First-principles data

Task: estimate the TASK on r2SCAN+rVV10 geometries result for the TaC/o-Hf0.5Zr0.5O2/TaC stack in short circuit ((001)-oriented Pca2_1 film, Ta-terminated (111) electrodes) (8 cation layers, ordered alloy, rock-salt TaC strained to match the film, abrupt interfaces, single domain, polarization referenced to cubic fluorite) (remark: not checked against measurements).
Answer: out-of-plane electric field Ez inside the film (negative if antiparallel to P) 3.6 MV/cm

Task: estimate the PBEsol + transition-state theory with r2SCAN vibrations result for ZrSi2 (space group Cmcm) (exactly stoichiometric) (remark: the same calculation in r2SCAN missed its lab check on diffusion in compounds; a lower path may exist).
Answer: activation energy for net-transport (non-tracer) diffusion of whole formula units along the c axis at 300 °C 4.90 eV, lg(D∥c/(cm²/s)) for net, non-tracer transport of complete formula units, T = 100 °C -65.2, lg(D∥c/(cm²/s)) for net, non-tracer transport of complete formula units, T = 300 °C -42.1 and lg(D∥c/(cm²/s)) for net, non-tracer transport of complete formula units, T = 400 °C -35.7

Q: What does r2SCAN give for an In atom (bonded to 6 O; to 5 O without the defect; 2.69 Å from the defect) at interstitial H (charge +1; as a hydroxyl; nearest metals Zn at 2.6 Å, In at 2.7 Å, In at 2.8 Å, Ga at 3.2 Å and Ga at 3.2 Å) in low-density non-crystalline InGaZnO4 (mass density 5.53 g/cm³) (remark: not checked against measurements; a learned potential made the glass; includes a lasting rearrangement of the glass; without the cell's charged background, about 0.2 eV higher per unit of positive charge; with the core hole its sign may differ)?
A: The initial-state ΔBE(In 1s) vs. the In mean in the defect-free film is 0.39 eV and the initial-state indium 1s core-electron binding energy minus that of the same atom without the defect is 0.04 eV.

Task: estimate the r2SCAN result for an O atom (bonded to 2 In and 1 Ga; 3.32 Å from the defect) at an O vacancy holding one H (charge +1; as H on metal; the missing O was bonded to 3 In and 1 Ga; nearest metals Ga at 1.8 Å, In at 2.3 Å, In at 2.4 Å, In at 2.8 Å and In at 3.7 Å) in amorphous In-Ga-O with In:Ga = 3:1 (remark: not checked against measurements; a learned potential made the glass; without the cell's charged background, about 0.2 eV higher per unit of positive charge; with the core hole its sign may differ).
Answer: initial-state ΔBE(O 1s) vs. the O mean in the defect-free film -0.08 eV and initial-state oxygen 1s core-electron binding energy minus that of the same atom without the defect -0.02 eV

Q: What does BEEF-vdW on rescaled rev-vdW-DF2 geometries give for O out-diffusion at the Ir(111) surface (6 O adatoms per cell (10.3 per nm²), the least tightly bound one going from its lowest-energy absorbed state 2.15–4.3 Å deep to the lowest-energy one up to 2.15 Å deep, the rest staying on the surface) (remark: not checked against measurements)?
A: The Ea (overall, without ZPE) is 1.87 eV.

Q: What does r2SCAN+rVV10 give for one H2 molecule in hydrogenated amorphous silicon carbide (SiC:H) with 42% H (modelled as Si40C44H60) (at one cell's bottleneck, centred 1.23 Å from the nearest atom of the undisturbed glass, closest contact H to H 1.76 Å) (remark: the glass is a bond-switching model)?
A: The hop distance over the barrier is 6.9 Å, the largest net atomic displacement in the glass network on barrier crossing is 0.1 Å, the single-hop migration barrier from the shallower site (coarser settings) is 0.44 eV and the barrier height of that single hop above the lower of its two minima, at coarser numerical settings is 0.47 eV.

Q: What does B3LYP-D4/C-PCM with no outer waters give for the [Ru(NO3)3(H2O)3] species in an aqueous medium (octahedral, doublet, ligand bound by 3 O; ligand, in any protonation state: nitrate)?
A: The r(O–H) for the most positive H is 0.974 Å, the ZPE is 332.4 kJ mol⁻¹ and the co-ordination number of the ruthenium centre is 6.

Q: What does r2SCAN+rVV10 give for an antiparallel bilayer of SnS2 with its upper layer shifted 1/6 of the cell's long diagonal from AbC CbA stacking (at -2% biaxial strain, sites lettered from the bottom, anions in capitals, AbC AcB is at 1/3) (remark: not checked against measurements)?
A: The energy measured from that of the AbC AcB stacking sequence is 43.08 meV per unit cell, the distance from the top atomic plane of the lower layer to the bottom atomic plane of the upper layer is 3.492 Å and the ΔV (top vacuum − bottom vacuum) is -0.2 mV.